First-principles data

* Ti5Nb2Mo5 (C2/m), (11-2) surface: r2SCAN meta-GGA surface energy per unit area 2.57 J m-2